formula	case	method	Ru 3d5/2 binding energy (referenced to the Fermi level, calibrated to one measured line) [eV]	binding energy offset of the ruthenium 3d5/2 photoemission peak from the substrate's own peak [eV]
bare Ru(0001)	surface Ru atom (bonded to 9 Ru, and to Br of the adsorbate; level with the adsorbate-free surface's top heavy atom; one of 3 alike) beside adsorbed atomic Br, coverage 0.99 per nm²	RPBE ΔSCF on r2SCAN+rVV10 geometries	279.72	-0.27